- Y6GeSe5 (#12): DFT-r2SCAN (remark: metallic, and in good metals electrons carry most of the heat) bulk over shear modulus 1.71, longitudinal sound speed 4.95 km/s, transverse sound speed 2.84 km/s, mean sound speed 3.15 km/s, Debye temperature 324 K, minimum lattice thermal conductivity 0.71 W/(m K)
- Sc2RuGe (#123): DFT-r2SCAN nearest neighbours (Sc–Ru) 2.79 Å, nearest neighbours (Sc–Ge) 2.88 Å
- LaVN3 (P1): DFT-r2SCAN electron density of states mass 2.8 m_e, effective density of conduction states at 300 K 1.2e+20 per cm³, distance to the next conduction band 0.57 eV, hole mass 1.0 m_e, hole density of states mass 1.2 m_e, effective density of valence states at 300 K 3.3e+19 per cm³
- Ca3Ni2Sn4 (#12): DFT-r2SCAN states at the Fermi level 0.48 per eV per atom
- HoVB4 (#55): DFT-r2SCAN interband ε2 (0.5 eV) 38, interband ε2 (0.75 eV) 29, interband ε2 (1 eV) 28, interband ε2 (1.25 eV) 24, interband ε2 (1.5 eV) 20, interband ε2 (2 eV) 17
- Y6Ru2Al (#71), recoil-free γ-ray resonance absorption by ruthenium-99: DFT-r2SCAN mean isomer shift against Ru metal 0.20 mm/s
- YMnAl11 (#12): DFT-r2SCAN shear modulus 46.5 GPa, Young's modulus 118 GPa, Poisson ratio 0.27, density 3.38 g/cm³, hydrostatic bulk modulus 86.5 GPa, universal anisotropy index 0.16
- Ag3CuCl4 (#121): r²SCAN+rVV10 nearest neighbours (Cu–Cl) 2.34 Å, nearest neighbours (Ag–Cl) 2.60 Å
- BaSrAs2 (Cm): DFT-HSE06 calculated least direct gap 0.48 eV, calculated band gap with spin-orbit coupling 0.29 eV, calculated least direct gap with spin-orbit coupling 0.47 eV
- La3Ga3Si2 (Cmcm): DFT-r2SCAN states at the Fermi level 0.58 per eV per atom
- C2H7GdO8S (#2): r²SCAN+rVV10 elastic constant (C44) 14.0 GPa, elastic constant (C55) 30.1 GPa, elastic constant (C66) 24.8 GPa, elastic constant (C14) 0.2 GPa, elastic constant (C15) 0.6 GPa, elastic constant (C16) 0.1 GPa
- MgHfRuPt (#216): DFT-r2SCAN states at Fermi level with spin-orbit coupling 0.07 per eV per atom, cohesive energy with spin-orbit coupling 5.56 eV/atom